Computed values

[HSE06] Cu3Sn [P63/mmc, no. 194], (10-10) surface plane, 14.3 Å thick (remark: doubtful: the k-mesh, or the interpolation on it, may be too coarse): work function = 4.4 eV
[LMBJ] Rb2CdNiF6 [Fm-3m] (remark: not the ground state): mean electron mass = 0.63 electron masses
[r2SCAN] YZrN2 [P4/mmm, no. 123]: lattice constant a = 3.346 Å, lattice constant c = 4.714 Å
[PBEsol] YbF3 [Pnma], (010) surface, 6.8 Å film: surface energy = 0.5 J/m²
[r2SCAN+D3(BJ)] ScSe5 [Cmcm, no. 63], sheet, layer count 1: energy of formation = -0.6 eV per atom
[r2SCAN] Pt6AuSn [P4/mmm], neutral Au-on-Sn antisite, 32-atom cell, from the pure elements: defect formation energy = 1.6 eV
[PBEsol] TlO3Br [R3m, no. 160]: volume = 17 Å³ per atom
[HSE06] Ag2GaBO4 [I-4, no. 82], (100) surface plane, 9.7 Å thick: mean distance to the nearest neighbour = 1.704 Å, distance between the film's outermost nuclei = 9.731 Å, shortest distance between two atoms = 1.433 Å
[HSE06] Y2FeCo3 [P63/mmc, no. 194], (10-10) surface plane, 13.2 Å thick (remark: doubtful: the cells may be in different spin or electronic states, so their differences needn't come from the stated change): net moment = 1.0 μB per atom
[HSE06] LaCu2Zn10 [P-1], neutral O interstitial, 26-atom cell: density of states within about 0.4 eV of the Fermi level = 0.263 states/eV per atom
[LDA] Ta5Ru [C2/m, no. 12] (remark: doubtful: it includes the strain energy of another functional's geometry): energy of formation = -0.2 eV per atom
[PBEsol] MgLa2IrO6, (010) film, about 8 Å thick, with Se for the outermost O: mean distance to the nearest neighbour = 2.126 Å, height between the outermost atoms = 9.710 Å, distance from a replaced site to the nearest atom of the rest of the film = 2.306 Å
[PBEsol+DMFT] Mn8Si [I4/mmm, no. 139]: largest lasting moment of a d shell in the paramagnet = 0.574 μB, largest instantaneous moment of a d shell = 2.082 μB, mass enhancement of the quasiparticles = 1.700
[SOGGA] HfNiGe2 [P4/nmm, no. 129], (100) surface plane, 3.8 Å thick: calculated band gap = 0.0 eV
[HSE06] Cs2PtF4Cl2 [I4/mmm, no. 139], (100) surface plane, 13.9 Å thick: calculated band gap = 3.7 eV
[DD-PBE0] InGaAl3N5 [Imm2], neutral In-on-Al antisite (site 1 of 3), 50-atom cell: calculated widest gap near the Fermi level = 3.443 eV, calculated gap between filled and empty levels = 3.443 eV